| formula | space group | functional | remark | alloy formation enthalpy from the C2/m parent compounds Zn2Al3 and In2Al3 [meV/atom] |
|---|---|---|---|---|
| triclinic Zn3InAl6 intermetallic | P1 | PBEsol | doubtful: the cell and its end members may not have kept one structure | 25.44 |